Calculated properties

m-phase HfO₂(010) film between TiN(001) contacts, Ti atom (bonded to 5 N at 2.05 to 2.13 Å and 1 O at 2.12 Å; bonded to the added O; 2.2 Å into the electrode from the electrode's outer plane) at O on N's site (in the electrode's outer plane) in a stack by LAK ΔSCF on r²SCAN geometries (remark: atoms' shifts narrowly missed their lab check; one small model of the interface; the stack has a lower, rebuilt form) -> Ti 2p chemical shift relative to the same atom in the absence of the defect 0.09 eV